First-principles data

| Compound | Method | Remark | Barrier to pass through the sheet from its deepest physisorption well [eV] |
|---|---|---|---|
| one CH4 molecule on free-standing monolayer h-BN with a 13-atom hole (the three rings about one B) whose 9 rim atoms each carry one H | RPBE-D3(0) on r2SCAN+rVV10 geometries | r2SCAN+rVV10 missed its lab check on the few such cases measured; partly strain, at r2SCAN+rVV10's lattice constant | 0.045 |